Simulation summary

crystal  system  method  remark  energy barrier to polarisation reversal, ΔE$_b$ [meV per formula unit]  energy difference between the reversed and initial states at fixed dopant positions [meV per formula unit]  P$_s$ = ΔP/2 along the c axis [μC cm⁻²]
titanium-doped HfO$_2$ in the polar Pca2_1 phase, Ti on 18.8% of cation sites  stress-free boundary conditions, one quasirandom Hf$_{26}$Ti$_6$O$_{64}$ simulation cell, whole-cell polarization switching that swaps polar and spacer layers  DFT-LDA  not checked against measurements  79.8  -1.8  58.6